Calculated properties

- rock-salt InP in Fm-3m, at 1 GPa: r2SCAN bulk modulus B0 89 GPa; vs experimental value: InP (NaCl, Fm-3m): bulk modulus = 130 GPa (high-pressure phase, extrapolated to zero pressure, ADXD)
- MoAu3 in R-3m: HSE06 bulk modulus B0 179 GPa
- Zn5HgS4Se2 in P3m1: SevenNet-0 (machine-learned potential) bulk modulus B0 60 GPa
- Ru4CoNi3 in Imm2: PET-OMat-S (machine-learned potential) bulk modulus B0 236 GPa
- Ga2F3 in C2/m: PET-MAD-S 1.6 (machine-learned potential) bulk modulus B0 48 GPa
- Mo2CrTaN4 in P-3m1, cell parameters taken from Mo2CrRuN4: PBEsol bulk modulus B0 415 GPa
- HgPbSTe in R3m: SevenNet-0 (machine-learned potential) bulk modulus B0 28 GPa
- Cu3AgO4 in P2: MACE-MPA-0 (machine-learned potential) bulk modulus B0 117 GPa
- PbGa2Se2Te2 in Cccm: PBEsol bulk modulus B0 34 GPa
- Sb2SSe2 in Cc: r2SCAN (remark: doubtful: it relaxed to a cell whose proportions differ from the given one's by over 8%) bulk modulus B0 10 GPa
- Cu5Hg in Cmmm: r2SCAN bulk modulus B0 141 GPa
- NaCdCl3 in R-3: PBEsol bulk modulus B0 29 GPa
- Fe4Pt3Ni in I4/mmm: SevenNet-l3i5 (machine-learned potential) bulk modulus B0 184 GPa
- La3AgN3 in P4/mmm: MACE-MPA-0 (machine-learned potential) bulk modulus B0 95 GPa
- CoPtCuAl5 in P4mm: PET-OMat-S (machine-learned potential) bulk modulus B0 119 GPa
- Hf3Sn in Pm-3n: PET-OMat-S (machine-learned potential) bulk modulus B0 105 GPa
- LiLa2CuO2S2 in P-4m2: SevenNet-l3i5 (machine-learned potential) bulk modulus B0 77 GPa
- Ag2CrGaO4 in C2/m: MACE-MPA-0 (machine-learned potential) bulk modulus B0 143 GPa
- Cs3TeO3F3 in R3: PBEsol bulk modulus B0 32 GPa
- LiAg2PS4 in I-42m: PET-OMat-S (machine-learned potential) bulk modulus B0 43 GPa
- Mg3Y3PtAuAl in P-6: MACE-MPA-0 (machine-learned potential) bulk modulus B0 65 GPa
- Zr2CoNiSb2 in P-4m2, cell parameters taken from Zr2CoNiBi2: MACE-MPA-0 (machine-learned potential) bulk modulus B0 100 GPa
- SrCrF6 in R-3m: PBEsol bulk modulus B0 64 GPa
- W2CrMn3 in R-3m: PET-OMat-S (machine-learned potential) bulk modulus B0 247 GPa
- chalcopyrite CdGeAs2 in I-42d: PBEsol bulk modulus B0 61 GPa; vs experimental value: bulk modulus = 69.7 GPa
- Rb2GeH5F in I4mm: HSE06 bulk modulus B0 16 GPa
- Ga5NP2As2 in R3m: PET-OMAD-S (machine-learned potential) bulk modulus B0 80 GPa
- TiMn2Ga in Fm-3m: PBEsol (remark: doubtful) bulk modulus B0 182 GPa
- BiGaTeO6 in P312: PET-OMAD-S+D3(BJ) (machine-learned potential) bulk modulus B0 142 GPa
- Cd2HgZnS4 in Pm: Stillinger-Weber (force field) bulk modulus B0 65 GPa
- MnIn2 in P4/mmm: optPBE-vdW bulk modulus B0 58 GPa
- Sc5Sb4Se in I4/m: r2SCAN bulk modulus B0 73 GPa